Relaxed structures from a DFT study of these cases:
- a 2-atom Mn cluster on bare θ-TaN(0001), ending in Ta
- a single Mn adatom on bare θ-TaN(0001), ending in Ta
- a 3-atom Mn cluster on bare θ-TaN(0001), ending in Ta
- a 4-atom Mn cluster on bare θ-TaN(0001), ending in Ta
- a 5-atom Mn cluster on bare θ-TaN(0001), ending in Ta
- a 6-atom Mn cluster on bare θ-TaN(0001), ending in Ta

They can include metastable forms and reference structures, such as a clean host or a free molecule. Learned potentials proposed many of the starting structures, and made any amorphous part.

A slab (MnN36Ta48, net moment 3 μB), relaxed in PBEsol with the first 36 atoms held:
85
Lattice="10.1499 0 0 -5.0749 8.79 0 0 0 27.1" pbc="T T F"
Ta 0 0 2
Ta 5.075 0 2
Ta 2.537 1.465 2
Ta 7.612 1.465 2
Ta 0 2.93 2
Ta 5.075 2.93 2
Ta -2.538 4.395 2
Ta 2.537 4.395 2
Ta 0 5.86 2
Ta 5.075 5.86 2
Ta -2.538 7.325 2
Ta 2.537 7.325 2
N 3.383 0 3.44
N 8.458 0 3.44
N 0.846 1.465 3.44
N 5.921 1.465 3.44
N -1.692 2.93 3.44
N 3.383 2.93 3.44
N 0.846 4.395 3.44
N 5.921 4.395 3.44
N -1.692 5.86 3.44
N 3.383 5.86 3.44
N -4.229 7.325 3.44
N 0.846 7.325 3.44
Ta 0 0 4.88
Ta 5.075 0 4.88
Ta 2.537 1.465 4.88
Ta 7.612 1.465 4.88
Ta 0 2.93 4.88
Ta 5.075 2.93 4.88
Ta -2.538 4.395 4.88
Ta 2.537 4.395 4.88
Ta 0 5.86 4.88
Ta 5.075 5.86 4.88
Ta -2.538 7.325 4.88
Ta 2.537 7.325 4.88
N 3.382 0.001 6.316
N 0.845 1.465 6.317
N 5.921 1.465 6.317
N -1.692 2.929 6.317
N 3.384 2.93 6.316
N 0.845 4.395 6.318
N 5.922 4.395 6.316
N -1.692 5.861 6.317
N 3.383 5.86 6.316
N -4.229 7.325 6.317
N 0.845 7.325 6.317
N 3.382 8.789 6.316
Ta 5.074 0.001 7.756
Ta 2.537 1.465 7.757
Ta 7.612 1.463 7.757
Ta -0.001 2.929 7.758
Ta 5.076 2.93 7.756
Ta -2.537 4.395 7.757
Ta 2.539 4.395 7.757
Ta -0.001 5.861 7.758
Ta 5.076 5.86 7.756
Ta -2.538 7.327 7.756
Ta 2.537 7.325 7.758
Ta 5.074 8.789 7.757
N 3.378 0.007 9.17
N 0.848 1.452 9.161
N 5.921 1.465 9.163
N 3.394 2.919 9.159
N 8.445 2.925 9.161
N 0.845 4.395 9.171
N 5.929 4.395 9.17
N -1.706 5.864 9.16
N 3.393 5.87 9.16
N -4.23 7.325 9.163
N 0.849 7.338 9.16
N 3.379 8.782 9.17
Ta 5.066 0.011 10.618
Ta 2.527 1.483 10.625
Ta 7.608 1.452 10.618
Ta -0.007 2.919 10.617
Ta 5.089 2.931 10.618
Ta -2.518 4.395 10.625
Ta 2.553 4.394 10.613
Ta -0.009 5.872 10.614
Ta 5.089 5.858 10.618
Ta -2.544 7.338 10.618
Ta 2.527 7.306 10.626
Ta 5.065 8.78 10.618
Mn 0.872 4.423 12.664

A slab (MnN36Ta48, net moment 3 μB), relaxed in PBEsol with the first 36 atoms held:
85
Lattice="10.1499 0 0 -5.0749 8.79 0 0 0 27.1" pbc="T T F"
Ta 0 0 2
Ta 5.075 0 2
Ta 2.537 1.465 2
Ta 7.612 1.465 2
Ta 0 2.93 2
Ta 5.075 2.93 2
Ta -2.538 4.395 2
Ta 2.537 4.395 2
Ta 0 5.86 2
Ta 5.075 5.86 2
Ta -2.538 7.325 2
Ta 2.537 7.325 2
N 3.383 0 3.44
N 8.458 0 3.44
N 0.846 1.465 3.44
N 5.921 1.465 3.44
N -1.692 2.93 3.44
N 3.383 2.93 3.44
N 0.846 4.395 3.44
N 5.921 4.395 3.44
N -1.692 5.86 3.44
N 3.383 5.86 3.44
N -4.229 7.325 3.44
N 0.846 7.325 3.44
Ta 0 0 4.88
Ta 5.075 0 4.88
Ta 2.537 1.465 4.88
Ta 7.612 1.465 4.88
Ta 0 2.93 4.88
Ta 5.075 2.93 4.88
Ta -2.538 4.395 4.88
Ta 2.537 4.395 4.88
Ta 0 5.86 4.88
Ta 5.075 5.86 4.88
Ta -2.538 7.325 4.88
Ta 2.537 7.325 4.88
N 8.457 0.001 6.316
N 0.846 1.465 6.317
N 5.92 1.465 6.317
N -1.691 2.93 6.317
N 3.383 2.929 6.317
N 0.847 4.395 6.317
N 5.92 4.395 6.318
N -1.692 5.86 6.317
N 3.383 5.861 6.317
N -4.23 7.325 6.317
N 0.846 7.325 6.317
N -1.693 8.789 6.316
Ta -0.001 0.001 7.757
Ta 2.537 1.464 7.757
Ta 7.612 1.465 7.758
Ta 0.001 2.93 7.757
Ta 5.074 2.929 7.758
Ta -2.536 4.395 7.758
Ta 2.538 4.395 7.758
Ta 0.001 5.86 7.757
Ta 5.074 5.861 7.758
Ta -2.538 7.325 7.758
Ta 2.537 7.327 7.757
Ta -0.001 8.789 7.757
N 8.454 0.008 9.17
N 0.846 1.465 9.163
N 5.923 1.452 9.161
N -1.681 2.92 9.16
N 3.37 2.926 9.161
N 0.855 4.395 9.17
N 5.92 4.395 9.169
N -1.681 5.87 9.16
N 3.369 5.864 9.16
N -4.226 7.339 9.16
N 0.846 7.325 9.163
N -1.696 8.782 9.171
Ta 10.141 0.01 10.619
Ta 2.533 1.452 10.619
Ta 7.602 1.483 10.626
Ta 0.013 2.932 10.619
Ta 5.068 2.918 10.615
Ta -2.523 4.395 10.614
Ta 2.557 4.395 10.626
Ta 0.013 5.858 10.619
Ta 5.067 5.873 10.614
Ta -2.548 7.308 10.627
Ta 2.533 7.338 10.619
Ta -0.009 8.78 10.619
Mn 5.929 4.408 12.662

A slab (MnN36Ta48, net moment 5.5 μB), relaxed in r2SCAN+rVV10 with the first 36 atoms held:
85
Lattice="10.1499 0 0 -5.0749 8.79 0 0 0 27.1" pbc="T T F"
Ta 0 0 2
Ta 5.075 0 2
Ta 2.537 1.465 2
Ta 7.612 1.465 2
Ta 0 2.93 2
Ta 5.075 2.93 2
Ta -2.538 4.395 2
Ta 2.537 4.395 2
Ta 0 5.86 2
Ta 5.075 5.86 2
Ta -2.538 7.325 2
Ta 2.537 7.325 2
N 3.383 0 3.44
N 8.458 0 3.44
N 0.846 1.465 3.44
N 5.921 1.465 3.44
N -1.692 2.93 3.44
N 3.383 2.93 3.44
N 0.846 4.395 3.44
N 5.921 4.395 3.44
N -1.692 5.86 3.44
N 3.383 5.86 3.44
N -4.229 7.325 3.44
N 0.846 7.325 3.44
Ta 0 0 4.88
Ta 5.075 0 4.88
Ta 2.537 1.465 4.88
Ta 7.612 1.465 4.88
Ta 0 2.93 4.88
Ta 5.075 2.93 4.88
Ta -2.538 4.395 4.88
Ta 2.537 4.395 4.88
Ta 0 5.86 4.88
Ta 5.075 5.86 4.88
Ta -2.538 7.325 4.88
Ta 2.537 7.325 4.88
N 3.382 0.001 6.323
N 0.845 1.464 6.323
N 5.921 1.465 6.323
N -1.692 2.93 6.323
N 3.384 2.93 6.323
N 0.846 4.395 6.323
N 5.922 4.395 6.323
N -1.692 5.861 6.323
N 3.384 5.86 6.323
N -4.229 7.325 6.323
N 0.846 7.326 6.323
N 3.382 8.789 6.323
Ta 5.074 0.001 7.768
Ta 2.537 1.465 7.77
Ta 7.611 1.464 7.769
Ta -0.001 2.929 7.768
Ta 5.076 2.93 7.768
Ta -2.537 4.395 7.77
Ta 2.538 4.395 7.767
Ta -0.001 5.861 7.768
Ta 5.076 5.86 7.768
Ta -2.538 7.327 7.768
Ta 2.537 7.325 7.77
Ta 5.074 8.789 7.769
N 3.379 0.006 9.187
N 0.846 1.454 9.179
N 5.92 1.465 9.183
N 3.393 2.924 9.178
N 8.448 2.925 9.179
N 0.845 4.395 9.182
N 5.928 4.395 9.186
N -1.702 5.865 9.178
N 3.393 5.867 9.178
N -4.229 7.325 9.183
N 0.846 7.336 9.178
N 3.379 8.784 9.187
Ta 5.064 0.007 10.649
Ta 7.612 1.452 10.649
Ta -0.009 2.916 10.636
Ta 5.087 2.935 10.649
Ta 2.556 4.394 10.632
Ta -0.01 5.875 10.634
Ta 5.086 5.855 10.649
Ta -2.539 7.338 10.649
Ta 5.064 8.783 10.649
Ta 2.527 1.483 10.66
Ta -2.517 4.395 10.66
Ta 2.527 7.306 10.661
Mn 0.866 4.406 12.816

A slab (MnN36Ta48, net moment 2.9 μB), relaxed in RPBE with the first 36 atoms held:
85
Lattice="10.1499 0 0 -5.0749 8.79 0 0 0 27.1" pbc="T T F"
Ta 0 0 2
Ta 5.075 0 2
Ta 2.537 1.465 2
Ta 7.612 1.465 2
Ta 0 2.93 2
Ta 5.075 2.93 2
Ta -2.538 4.395 2
Ta 2.537 4.395 2
Ta 0 5.86 2
Ta 5.075 5.86 2
Ta -2.538 7.325 2
Ta 2.537 7.325 2
N 3.383 0 3.44
N 8.458 0 3.44
N 0.846 1.465 3.44
N 5.921 1.465 3.44
N -1.692 2.93 3.44
N 3.383 2.93 3.44
N 0.846 4.395 3.44
N 5.921 4.395 3.44
N -1.692 5.86 3.44
N 3.383 5.86 3.44
N -4.229 7.325 3.44
N 0.846 7.325 3.44
Ta 0 0 4.88
Ta 5.075 0 4.88
Ta 2.537 1.465 4.88
Ta 7.612 1.465 4.88
Ta 0 2.93 4.88
Ta 5.075 2.93 4.88
Ta -2.538 4.395 4.88
Ta 2.537 4.395 4.88
Ta 0 5.86 4.88
Ta 5.075 5.86 4.88
Ta -2.538 7.325 4.88
Ta 2.537 7.325 4.88
N 3.382 0.001 6.345
N 0.845 1.465 6.345
N 5.921 1.465 6.345
N -1.692 2.93 6.345
N 3.383 2.93 6.345
N 0.846 4.395 6.346
N 5.922 4.395 6.345
N -1.692 5.86 6.345
N 3.383 5.86 6.345
N -4.229 7.325 6.345
N 0.845 7.325 6.345
N 3.382 8.789 6.345
Ta 5.074 0.001 7.811
Ta 2.537 1.466 7.813
Ta 7.612 1.464 7.811
Ta -0.001 2.929 7.813
Ta 5.076 2.93 7.811
Ta -2.537 4.395 7.813
Ta 2.538 4.395 7.812
Ta -0.001 5.861 7.813
Ta 5.076 5.86 7.811
Ta -2.538 7.326 7.811
Ta 2.537 7.324 7.814
Ta 5.074 8.789 7.811
N 0.846 1.454 9.245
N 5.921 1.465 9.247
N 3.393 2.922 9.244
N 8.448 2.925 9.245
N -1.703 5.865 9.244
N 3.393 5.867 9.244
N -4.229 7.325 9.247
N 0.846 7.337 9.245
N 3.379 0.007 9.253
N 0.845 4.395 9.253
N 5.928 4.395 9.253
N 3.379 8.783 9.253
Ta 5.065 0.01 10.731
Ta 2.528 1.482 10.741
Ta 7.609 1.451 10.732
Ta -0.008 2.918 10.728
Ta 5.089 2.932 10.731
Ta -2.519 4.395 10.741
Ta 2.554 4.394 10.725
Ta -0.01 5.873 10.726
Ta 5.088 5.857 10.731
Ta -2.542 7.339 10.731
Ta 2.527 7.308 10.742
Ta 5.065 8.78 10.731
Mn 0.872 4.414 12.899

A slab (Mn2N36Ta48, net moment 6.8 μB), relaxed in PBEsol with the first 36 atoms held:
86
Lattice="10.1499 0 0 -5.0749 8.79 0 0 0 27.1" pbc="T T F"
Ta 0 0 2
Ta 5.075 0 2
Ta 2.537 1.465 2
Ta 7.612 1.465 2
Ta 0 2.93 2
Ta 5.075 2.93 2
Ta -2.538 4.395 2
Ta 2.537 4.395 2
Ta 0 5.86 2
Ta 5.075 5.86 2
Ta -2.538 7.325 2
Ta 2.537 7.325 2
N 3.383 0 3.44
N 8.458 0 3.44
N 0.846 1.465 3.44
N 5.921 1.465 3.44
N -1.692 2.93 3.44
N 3.383 2.93 3.44
N 0.846 4.395 3.44
N 5.921 4.395 3.44
N -1.692 5.86 3.44
N 3.383 5.86 3.44
N -4.229 7.325 3.44
N 0.846 7.325 3.44
Ta 0 0 4.88
Ta 5.075 0 4.88
Ta 2.537 1.465 4.88
Ta 7.612 1.465 4.88
Ta 0 2.93 4.88
Ta 5.075 2.93 4.88
Ta -2.538 4.395 4.88
Ta 2.537 4.395 4.88
Ta 0 5.86 4.88
Ta 5.075 5.86 4.88
Ta -2.538 7.325 4.88
Ta 2.537 7.325 4.88
N 3.383 -0.001 6.318
N 8.458 0 6.318
N 0.846 1.464 6.317
N 5.92 1.465 6.318
N 3.382 2.931 6.317
N 8.457 2.929 6.318
N 0.846 4.393 6.317
N 5.92 4.395 6.317
N -1.694 5.859 6.317
N 3.383 5.86 6.318
N -4.228 7.325 6.317
N 0.846 7.326 6.317
Ta 0 5.86 7.748
Ta 5.074 0.002 7.757
Ta 2.538 1.466 7.756
Ta 7.612 1.465 7.759
Ta 0 2.928 7.757
Ta 5.073 2.931 7.756
Ta 2.537 4.395 7.761
Ta 7.61 4.394 7.757
Ta 5.075 5.861 7.756
Ta -2.538 7.324 7.761
Ta 2.539 7.326 7.757
Ta -5.074 8.789 7.756
N 3.371 0.004 9.168
N 8.465 0.005 9.166
N 0.853 1.451 9.162
N 5.921 1.474 9.166
N 3.379 2.936 9.175
N 8.451 2.918 9.172
N 0.854 4.381 9.161
N 5.905 4.394 9.162
N -1.708 5.86 9.161
N 3.393 5.852 9.168
N -4.222 7.325 9.175
N 0.854 7.339 9.157
Ta 5.074 0.018 10.623
Ta 7.6 1.443 10.635
Ta 2.531 1.468 10.62
Ta -0.005 2.904 10.616
Ta 5.061 2.94 10.62
Ta 2.533 4.404 10.642
Ta 7.592 4.378 10.616
Ta 0.005 5.87 10.597
Ta 5.08 5.856 10.62
Ta -2.528 7.327 10.642
Ta 2.553 7.333 10.623
Ta -5.06 8.783 10.62
Mn -0.727 4.595 12.675
Mn 0.736 7.138 12.651

A slab (Mn2N36Ta48, net moment 4 μB), relaxed in PBEsol with the first 36 atoms held:
86
Lattice="10.1499 0 0 -5.0749 8.79 0 0 0 27.1" pbc="T T F"
Ta 0 0 2
Ta 5.075 0 2
Ta 2.537 1.465 2
Ta 7.612 1.465 2
Ta 0 2.93 2
Ta 5.075 2.93 2
Ta -2.538 4.395 2
Ta 2.537 4.395 2
Ta 0 5.86 2
Ta 5.075 5.86 2
Ta -2.538 7.325 2
Ta 2.537 7.325 2
N 3.383 0 3.44
N 8.458 0 3.44
N 0.846 1.465 3.44
N 5.921 1.465 3.44
N -1.692 2.93 3.44
N 3.383 2.93 3.44
N 0.846 4.395 3.44
N 5.921 4.395 3.44
N -1.692 5.86 3.44
N 3.383 5.86 3.44
N -4.229 7.325 3.44
N 0.846 7.325 3.44
Ta 0 0 4.88
Ta 5.075 0 4.88
Ta 2.537 1.465 4.88
Ta 7.612 1.465 4.88
Ta 0 2.93 4.88
Ta 5.075 2.93 4.88
Ta -2.538 4.395 4.88
Ta 2.537 4.395 4.88
Ta 0 5.86 4.88
Ta 5.075 5.86 4.88
Ta -2.538 7.325 4.88
Ta 2.537 7.325 4.88
N 3.384 0 6.318
N 8.459 0.001 6.319
N 0.847 1.464 6.318
N 5.921 1.465 6.317
N 3.384 2.928 6.318
N 8.456 2.931 6.317
N 0.846 4.395 6.314
N 5.92 4.396 6.318
N -1.694 5.86 6.318
N 3.384 5.859 6.316
N -4.229 7.325 6.317
N 0.844 7.326 6.316
Ta 0.003 0.001 7.758
Ta 5.074 0.001 7.758
Ta 2.538 1.463 7.761
Ta 7.611 1.468 7.758
Ta 0.001 2.931 7.752
Ta 5.075 2.93 7.758
Ta 2.54 4.394 7.752
Ta 7.61 4.395 7.761
Ta -0.002 5.862 7.752
Ta 5.076 5.86 7.758
Ta -2.538 7.325 7.758
Ta 2.536 7.324 7.752
N 0.857 4.414 9.146
N 3.39 0 9.181
N 8.461 0.004 9.167
N 0.858 1.465 9.169
N 5.906 1.466 9.163
N -1.698 2.941 9.169
N 3.385 2.926 9.167
N 5.917 4.401 9.18
N 3.392 5.839 9.155
N -1.696 5.86 9.167
N -4.221 7.313 9.163
N 0.823 7.322 9.155
Ta 2.552 1.466 10.636
Ta 7.593 1.454 10.639
Ta 5.069 2.929 10.619
Ta 0.017 2.96 10.589
Ta -2.545 4.41 10.636
Ta 2.534 4.377 10.618
Ta -0.014 5.848 10.618
Ta 5.063 5.865 10.631
Ta -2.536 7.32 10.619
Ta 2.535 7.32 10.597
Ta 0.011 8.782 10.632
Ta 5.075 8.767 10.638
Mn -0.74 1.647 12.55
Mn 3.251 8.569 12.567

A slab (Mn2N36Ta48, net moment 4 μB), relaxed in PBEsol with the first 36 atoms held:
86
Lattice="10.1499 0 0 -5.0749 8.79 0 0 0 27.1" pbc="T T F"
Ta 0 0 2
Ta 5.075 0 2
Ta 2.537 1.465 2
Ta 7.612 1.465 2
Ta 0 2.93 2
Ta 5.075 2.93 2
Ta -2.538 4.395 2
Ta 2.537 4.395 2
Ta 0 5.86 2
Ta 5.075 5.86 2
Ta -2.538 7.325 2
Ta 2.537 7.325 2
N 3.383 0 3.44
N 8.458 0 3.44
N 0.846 1.465 3.44
N 5.921 1.465 3.44
N -1.692 2.93 3.44
N 3.383 2.93 3.44
N 0.846 4.395 3.44
N 5.921 4.395 3.44
N -1.692 5.86 3.44
N 3.383 5.86 3.44
N -4.229 7.325 3.44
N 0.846 7.325 3.44
Ta 0 0 4.88
Ta 5.075 0 4.88
Ta 2.537 1.465 4.88
Ta 7.612 1.465 4.88
Ta 0 2.93 4.88
Ta 5.075 2.93 4.88
Ta -2.538 4.395 4.88
Ta 2.537 4.395 4.88
Ta 0 5.86 4.88
Ta 5.075 5.86 4.88
Ta -2.538 7.325 4.88
Ta 2.537 7.325 4.88
N 8.456 0.001 6.317
N 0.846 1.466 6.313
N 5.921 1.466 6.318
N 3.384 2.929 6.316
N 8.456 2.93 6.318
N 0.844 4.395 6.316
N 5.921 4.395 6.317
N -1.691 5.86 6.318
N 3.384 5.861 6.319
N -4.228 7.324 6.317
N 0.846 7.325 6.317
N -1.691 8.788 6.318
Ta 0.001 0.001 7.752
Ta 5.075 -0.001 7.758
Ta 2.54 1.464 7.752
Ta 7.61 1.465 7.761
Ta -0.002 2.932 7.752
Ta 5.076 2.929 7.758
Ta -2.538 4.395 7.758
Ta 2.536 4.394 7.752
Ta -0.001 5.861 7.758
Ta 5.078 5.861 7.758
Ta -2.537 7.323 7.761
Ta 2.536 7.328 7.758
N 0.856 1.484 9.147
N 8.452 0.01 9.169
N 5.917 1.471 9.18
N 3.392 2.909 9.154
N 8.454 2.93 9.167
N 0.823 4.392 9.154
N 5.929 4.383 9.163
N -1.685 5.86 9.18
N 3.385 5.864 9.167
N -4.217 7.325 9.169
N 0.831 7.326 9.162
N -1.69 8.786 9.167
Ta 0.017 0.029 10.59
Ta 5.069 0 10.619
Ta 2.534 1.447 10.618
Ta 7.605 1.48 10.635
Ta -0.014 2.917 10.618
Ta 5.062 2.937 10.631
Ta -2.534 4.39 10.619
Ta 2.535 4.392 10.598
Ta 5.075 5.838 10.639
Ta 0.011 5.852 10.631
Ta -2.521 7.326 10.635
Ta 2.517 7.314 10.638
Mn 3.256 5.642 12.566
Mn 4.335 7.504 12.551

A slab (Mn2N36Ta48, net moment 6.7 μB), relaxed in PBEsol with the first 36 atoms held:
86
Lattice="10.1499 0 0 -5.0749 8.79 0 0 0 27.1" pbc="T T F"
Ta 0 0 2
Ta 5.075 0 2
Ta 2.537 1.465 2
Ta 7.612 1.465 2
Ta 0 2.93 2
Ta 5.075 2.93 2
Ta -2.538 4.395 2
Ta 2.537 4.395 2
Ta 0 5.86 2
Ta 5.075 5.86 2
Ta -2.538 7.325 2
Ta 2.537 7.325 2
N 3.383 0 3.44
N 8.458 0 3.44
N 0.846 1.465 3.44
N 5.921 1.465 3.44
N -1.692 2.93 3.44
N 3.383 2.93 3.44
N 0.846 4.395 3.44
N 5.921 4.395 3.44
N -1.692 5.86 3.44
N 3.383 5.86 3.44
N -4.229 7.325 3.44
N 0.846 7.325 3.44
Ta 0 0 4.88
Ta 5.075 0 4.88
Ta 2.537 1.465 4.88
Ta 7.612 1.465 4.88
Ta 0 2.93 4.88
Ta 5.075 2.93 4.88
Ta -2.538 4.395 4.88
Ta 2.537 4.395 4.88
Ta 0 5.86 4.88
Ta 5.075 5.86 4.88
Ta -2.538 7.325 4.88
Ta 2.537 7.325 4.88
N 3.384 0.001 6.317
N 0.845 1.465 6.318
N 5.92 1.465 6.317
N -1.692 2.93 6.318
N 3.383 2.929 6.319
N 0.845 4.395 6.318
N 5.921 4.395 6.319
N -1.692 5.859 6.319
N 3.382 5.86 6.317
N 0.845 7.324 6.319
N 5.919 7.324 6.317
N 3.383 8.789 6.318
Ta 5.076 0.002 7.756
Ta 10.149 0 7.758
Ta 2.538 1.465 7.758
Ta 7.613 1.464 7.755
Ta 0 2.929 7.756
Ta 5.075 2.931 7.758
Ta -2.536 4.395 7.761
Ta 2.538 4.394 7.756
Ta -0.001 5.858 7.761
Ta 5.072 5.86 7.757
Ta -2.539 7.326 7.75
Ta 2.535 7.325 7.759
N 3.39 0.019 9.158
N 0.842 1.468 9.173
N 5.928 1.476 9.163
N 3.381 2.927 9.173
N 8.464 2.915 9.165
N 0.854 4.382 9.166
N 5.917 4.387 9.173
N -1.69 5.855 9.172
N 3.369 5.858 9.164
N 0.852 7.322 9.173
N 5.9 7.328 9.159
N 3.385 8.789 9.173
Ta 5.091 0.017 10.614
Ta 10.141 0.001 10.633
Ta 2.538 1.471 10.632
Ta 7.618 1.467 10.62
Ta 0.002 2.922 10.619
Ta 5.077 2.921 10.63
Ta 2.531 4.39 10.62
Ta 7.622 4.372 10.629
Ta 0.012 5.838 10.632
Ta 5.053 5.853 10.616
Ta 2.542 7.315 10.63
Ta -2.552 7.353 10.604
Mn -3.346 6.042 12.665
Mn -1.024 7.397 12.666

A slab (Mn2N36Ta48, net moment 4 μB), relaxed in PBEsol with the first 36 atoms held:
86
Lattice="10.1499 0 0 -5.0749 8.79 0 0 0 27.1" pbc="T T F"
Ta 0 0 2
Ta 5.075 0 2
Ta 2.537 1.465 2
Ta 7.612 1.465 2
Ta 0 2.93 2
Ta 5.075 2.93 2
Ta -2.538 4.395 2
Ta 2.537 4.395 2
Ta 0 5.86 2
Ta 5.075 5.86 2
Ta -2.538 7.325 2
Ta 2.537 7.325 2
N 3.383 0 3.44
N 8.458 0 3.44
N 0.846 1.465 3.44
N 5.921 1.465 3.44
N -1.692 2.93 3.44
N 3.383 2.93 3.44
N 0.846 4.395 3.44
N 5.921 4.395 3.44
N -1.692 5.86 3.44
N 3.383 5.86 3.44
N -4.229 7.325 3.44
N 0.846 7.325 3.44
Ta 0 0 4.88
Ta 5.075 0 4.88
Ta 2.537 1.465 4.88
Ta 7.612 1.465 4.88
Ta 0 2.93 4.88
Ta 5.075 2.93 4.88
Ta -2.538 4.395 4.88
Ta 2.537 4.395 4.88
Ta 0 5.86 4.88
Ta 5.075 5.86 4.88
Ta -2.538 7.325 4.88
Ta 2.537 7.325 4.88
N 3.383 0 6.317
N 8.459 0.001 6.318
N 0.845 1.466 6.318
N 5.92 1.464 6.318
N -1.692 2.93 6.317
N 3.384 2.928 6.318
N 0.846 4.394 6.316
N 5.921 4.393 6.318
N -1.693 5.86 6.319
N 3.382 5.86 6.314
N -4.229 7.327 6.318
N 0.846 7.326 6.316
Ta 0.001 0.002 7.761
Ta 5.074 0.001 7.758
Ta 2.537 1.464 7.758
Ta 7.612 1.466 7.758
Ta 0 2.929 7.759
Ta 5.076 2.928 7.761
Ta 2.537 4.392 7.752
Ta 7.61 4.393 7.758
Ta 0.002 5.86 7.752
Ta 5.073 5.86 7.752
Ta -2.54 7.328 7.758
Ta 2.537 7.328 7.752
N 3.361 5.86 9.146
N 3.389 0.013 9.163
N 8.46 0.004 9.167
N 0.843 1.47 9.18
N 5.917 1.459 9.18
N 3.385 2.926 9.167
N 8.464 2.916 9.162
N 0.86 4.377 9.154
N 5.914 4.384 9.169
N -1.697 5.86 9.167
N -4.236 7.335 9.169
N 0.86 7.343 9.154
Ta 10.141 0.013 10.636
Ta 2.539 1.468 10.619
Ta 7.615 1.461 10.619
Ta 0.001 2.943 10.631
Ta 5.066 2.918 10.636
Ta -2.519 4.384 10.638
Ta 2.554 4.388 10.618
Ta 0.006 5.86 10.597
Ta 5.04 5.86 10.59
Ta -2.519 7.337 10.639
Ta 2.554 7.331 10.618
Ta 0.002 8.778 10.631
Mn 6.558 5.854 12.548
Mn -1.431 5.851 12.567

A slab (Mn2N36Ta48, net moment 6.9 μB), relaxed in PBEsol with the first 36 atoms held:
86
Lattice="10.1499 0 0 -5.0749 8.79 0 0 0 27.1" pbc="T T F"
Ta 0 0 2
Ta 5.075 0 2
Ta 2.537 1.465 2
Ta 7.612 1.465 2
Ta 0 2.93 2
Ta 5.075 2.93 2
Ta -2.538 4.395 2
Ta 2.537 4.395 2
Ta 0 5.86 2
Ta 5.075 5.86 2
Ta -2.538 7.325 2
Ta 2.537 7.325 2
N 3.383 0 3.44
N 8.458 0 3.44
N 0.846 1.465 3.44
N 5.921 1.465 3.44
N -1.692 2.93 3.44
N 3.383 2.93 3.44
N 0.846 4.395 3.44
N 5.921 4.395 3.44
N -1.692 5.86 3.44
N 3.383 5.86 3.44
N -4.229 7.325 3.44
N 0.846 7.325 3.44
Ta 0 0 4.88
Ta 5.075 0 4.88
Ta 2.537 1.465 4.88
Ta 7.612 1.465 4.88
Ta 0 2.93 4.88
Ta 5.075 2.93 4.88
Ta -2.538 4.395 4.88
Ta 2.537 4.395 4.88
Ta 0 5.86 4.88
Ta 5.075 5.86 4.88
Ta -2.538 7.325 4.88
Ta 2.537 7.325 4.88
N 3.383 0 6.318
N 8.458 0 6.318
N 0.846 1.465 6.317
N 5.92 1.465 6.318
N 3.382 2.932 6.318
N 8.458 2.929 6.318
N 0.846 4.394 6.317
N 5.92 4.395 6.317
N -1.693 5.86 6.317
N 3.383 5.86 6.318
N -4.227 7.325 6.318
N 0.846 7.326 6.317
Ta 0 5.86 7.748
Ta 0.001 -0.001 7.756
Ta 5.074 0.002 7.757
Ta 2.538 1.467 7.756
Ta 7.612 1.465 7.758
Ta 0.001 2.928 7.757
Ta 5.073 2.931 7.756
Ta 2.537 4.395 7.76
Ta 7.61 4.395 7.757
Ta 5.076 5.861 7.756
Ta -2.538 7.325 7.76
Ta 2.54 7.326 7.757
N 3.372 0.007 9.167
N 8.466 0.006 9.165
N 0.853 1.453 9.162
N 5.921 1.475 9.165
N 3.38 2.939 9.175
N 8.451 2.918 9.171
N 0.854 4.382 9.16
N 5.907 4.396 9.162
N -1.707 5.861 9.16
N 3.394 5.854 9.167
N -4.22 7.327 9.175
N 0.854 7.339 9.157
Ta 5.075 0.018 10.621
Ta 7.599 1.442 10.633
Ta 2.533 1.47 10.618
Ta -0.006 2.904 10.614
Ta 5.061 2.943 10.619
Ta 2.534 4.41 10.641
Ta 7.592 4.377 10.614
Ta 0.005 5.869 10.598
Ta 5.082 5.859 10.618
Ta -2.523 7.329 10.641
Ta 2.553 7.334 10.621
Ta -5.057 8.785 10.619
Mn -0.728 4.596 12.682
Mn 0.731 7.128 12.665
